r2SCAN+rVV10 gives a surface O atom (bonded to 2 H and Hf; donating an H bond to O; 1.1 Å below the adsorbate-free surface's top heavy atom) beside reacted SiH3Cl (split into SiH3 (on O) and Cl (on Hf)) on a-HfO2 (6.7 OH/nm²) (surface coverage 0.84 nm⁻²) (remark: one small patch, and a learned potential made the glass; other products may be lower) a distance from O to its nearest bonded H neighbour of 0.96 angstrom, a longest O-H bond distance of 1.08 angstrom, an O-Hf bond distance of 2.16 angstrom and a d(H···O) of the donated H-bond of 1.35 angstrom.